Computed values

rVV10 gives NiSbTe in P3m1 a bulk elastic modulus of 48 GPa.

DFT-PBEsol predicts that Cu2PS4 in I-42m has a bulk elastic modulus of 47 GPa.

PET-OMat-S (machine-learned potential) gives NbPt in P4/mmm, #123 a bulk elastic modulus of 223 GPa.

PET-OMAD-S (machine-learned potential) gives K2Mg2PAs in P4mm a bulk elastic modulus of 29 GPa.

DFT-r2SCAN gives ordered MgTe0.25Se0.75 in P-43m, #215 a bulk elastic modulus of 47 GPa.

MACE-MPA-0 (machine-learned potential) gives MgPd5As in P4/mmm, #123 a bulk elastic modulus of 124 GPa.

DFT-PBEsol gives LuSc4 in I4/mmm, #139 a bulk elastic modulus of 52 GPa.

PET-OMat-S (machine-learned potential) predicts that Ca2FeO2F2 in I4/mmm, #139 has a bulk elastic modulus of 88 GPa.

MACE-MPA-0 (machine-learned potential) predicts that CaCo2SiGa in I4mm, #107 has a bulk elastic modulus of 85 GPa.

MACE-MPA-0 (machine-learned potential) predicts that Rh3PdPt2O6 in C2/m has a bulk elastic modulus of 147 GPa.

MACE-MPA-0 (machine-learned potential) gives Zr2Ti2PbGa in I4mm a bulk elastic modulus of 102 GPa.

PET-OMat-S (machine-learned potential) predicts that Li2Na2ZrS3Se in P1, #1 has a bulk elastic modulus of 12 GPa.

rVV10 predicts that TaZr2S5Se in P3m1, #156 has a bulk elastic modulus of 45 GPa.

DFT-PBEsol predicts that GaAsS4 in I-4, #82 has a bulk elastic modulus of 20 GPa.

DFT-PBEsol gives ordered Sr1.5Ca0.5Zn in P4/mmm, #123 a bulk elastic modulus of 22 GPa.

SevenNet-l3i5 (machine-learned potential) gives Ta2MoB4 in Immm, #71 a bulk elastic modulus of 272 GPa.

MACE-MPA-0 (machine-learned potential) gives LaNbSe4 in C2/c, #15 a bulk elastic modulus of 42 GPa.

DFT-PBEsol gives Cu2ScAlCl8 in C2, #5 (remark: doubtful: it relaxed to a cell whose proportions differ from the given one's by over 8%) a bulk elastic modulus of 7 GPa.

DFT-HSE06 predicts that CaNiZnSi2 in I-4m2, #119 has a bulk elastic modulus of 97 GPa.

DFT-PBEsol predicts that Pd2NiGe4 in R-3m has a bulk elastic modulus of 129 GPa.

DFT-PBEsol gives TiCuAl in Imma a bulk elastic modulus of 135 GPa.

PET-OMat-S (machine-learned potential) gives In3Ga2Tl2P7 in R3m, #160 a bulk elastic modulus of 57 GPa.

DFT-PBEsol predicts that In4BiSb3S12 in Pm, #6 has a bulk elastic modulus of 36 GPa.

DFT-PBEsol gives Ba3InO4F in I4/mcm a bulk elastic modulus of 75 GPa.

DFT-r2SCAN gives Ba2ScZrO6 in Fm-3m, #225 a bulk elastic modulus of 142 GPa.

PET-OMat-S (machine-learned potential) gives InMnGaF6 in P312 a bulk elastic modulus of 33 GPa.

SOGGA gives KLiZnTe2 in I-4m2, #119 a bulk elastic modulus of 24 GPa.

DFT (LDA) predicts that Na2GeBr3Cl in Amm2, #38 has a bulk elastic modulus of 22 GPa.

DFT-PBEsol gives Co2CdGe2 in P-3m1 a bulk elastic modulus of 131 GPa.

PET-MAD-S 1.6 (machine-learned potential) gives Na2LiInBr6 in R3, #146 a bulk elastic modulus of 13 GPa.

PET-OMAD-S (machine-learned potential) predicts that Hf2PdAu3 in P4mm has a bulk elastic modulus of 165 GPa.

DFT-PBEsol predicts that ZrIr2Ga in P4/mmm, #123 has a bulk elastic modulus of 228 GPa.